DFT results

RhCu5 [P4/mmm], on the lattice of AuCu5 / PBEsol+SOC / computed band gap: 0.00 eV
RbZnSbCl6 [P312] / AM05 / computed band gap: 3.33 eV
AgInTaZn [P4mm, No. 99] / DFT (PBEsol) / computed band gap: 0.00 eV
YRh [P21/m] / HSE12+SOC / computed band gap: 0.00 eV